1. Co3 Fe3 Ni1 Pd2 (space group #157): GGA-PBE (remark: doubtful: it includes the strain energy of another functional's geometry) ΔE_mix vs. P3m1 FeCoPd and P3m1 FeCoNi 10.60 meV atom⁻¹